Computed values

Pnma GeS(100) on P42/mnm TiO2(101) / r²SCAN+rVV10 with HSE06 band edges / Ev(GeS) - Ev(TiO2): 2.42 eV / Ec(GeS) - Ec(TiO2): 0.736 eV